compound & space group & case & functional & result \\
\hline
Li4Sr4Cu3N5 & Cmmm & temperature: 300 & Boltzmann equation in PET-MAD, on a structure that the potential relaxed and DFT didn't & average lattice thermal conductivity at 300 K from the Boltzmann transport equation with a machine-learned potential 9.65 W/mK; directionally averaged lattice thermal conductivity κL of the isotopically pure crystal at 300 K from the phonon BTE with an ML potential 10.08 W/mK; mean ratio of phonon linewidth to phonon frequency at 300 K from the Boltzmann equation with MLIP force constants 1.9 %; proportion of lattice thermal conductivity due to interband phonon tunnelling at 300 K (Boltzmann transport, machine-learned interatomic potential) 4 %; 4ph share of the total scattering rate of heat-carrying phonons at 300 K (phonon BTE with an ML potential) 10 %; Λ50 at 300 K (phonon BTE, MLIP) 20.9 nm \\
Th3Hf(CN2)2N4 & C2 & - & DFT (r2SCAN) & ρ_calc 8.61 g/cc; crystal binding energy relative to isolated atoms 6.90 eV/atom \\
MgRuSi & I4mm & - & DFT (r2SCAN) & magnetization M 0.00 μ_B/atom \\
Sr3Tl2Ge & Cmcm & - & r2SCAN+rVV10, from the optical spectrum & Drude plasma frequency 2.60 eV \\
ScOCl & R-3m & - & DFT (r2SCAN) & effective mass of electrons 1.65 m0 \\
rhombohedral calcium uranate & - & - & DFT (r2SCAN) & optical dielectric constant 5.64 \\
FeNiP4 & Pc & - & DFT (r2SCAN) & volume 13.2 A^3/atom \\
GaZrS3 & R3m & - & r2SCAN+rVV10 & κ-weighted median phonon MFP (r2SCAN, BTE, 300 K) 67.3 nm; lattice contribution to the thermal conductivity at 300 K (directional average, single isotope per element, r2SCAN + BTE) 12.96 W/mK; fractional four-phonon contribution to the inverse lifetime of heat-carrying phonons at 300 K from Boltzmann transport theory at the r2SCAN level 8 % \\
Li4InI5 & I4/m & - & hybrid DFT (HSE06) & computed smallest direct band-gap energy Eg,dir 2.65 eV \\
La2O2(SO4) & I-42m & element: O & r2SCAN, with a core hole & mean O 1s BE (with core hole) 528.80 eV; span of 1s XPS binding energies over all oxygen sites 2.44 eV \\
lanthanum scandate & R3c & - & DFT (r2SCAN) & magnetization M 0.00 μ_B/atom \\
RbBiS2 & R-3m & - & DFT (r2SCAN) & optical dielectric constant 6.87 \\